{"compound": "Fe2O(BO3)", "space_group": "P21/c", "method": "r²SCAN+U", "total magnetic moment per atom [μB/atom]": 0.00}
{"compound": "PrInS2", "space_group": "R-3m", "method": "r²SCAN+rVV10", "remark": "4f moments left out", "total magnetic moment per atom [μB/atom]": 0.00}
{"compound": "KCdB3O6", "space_group": "C2/c", "method": "r²SCAN", "total magnetic moment per atom [μB/atom]": 0.00}
{"compound": "Cs2Cu3NiF10", "space_group": "P-1", "method": "r²SCAN+U", "total magnetic moment per atom [μB/atom]": 0.06}
{"compound": "Sm3InS6", "space_group": "Pnnm", "method": "r²SCAN", "remark": "4f moments left out", "total magnetic moment per atom [μB/atom]": 0.00}
{"compound": "ordered Mg0.6Hg0.4Se", "space_group": "Imm2", "method": "r²SCAN+rVV10", "total magnetic moment per atom [μB/atom]": 0.00}
{"compound": "Pd5Si", "space_group": "C2/m", "method": "GGA-PBEsol", "total magnetic moment per atom [μB/atom]": 0.00}
{"compound": "AgZn2BO4", "space_group": "I-42m", "method": "HSE", "total magnetic moment per atom [μB/atom]": 0.00}